Calculations on hexagonal RbKV$_2$F$_6$ (P6$_3$/mmc) with r²SCAN+U yield a magnetization M of 0.00 Bohr magnetons per atom.
With r²SCAN, we obtain for cubic MnPdSn (F-43m) a density of 7.80 g/cm3, an E$_{coh}$ of 3.89 eV/atom and a density of states at the Fermi level of 0.571 per eV per atom.